Q: What does r²SCAN+U give for triclinic Cu3 F8 Ti1 (#1)?
A: The atomic volume is 13 Å³/atom.

Q: What does HSE06 give for monoclinic Li1 Mo3 O8 (#12)?
A: The calculated Eg^dir is 2.26 eV.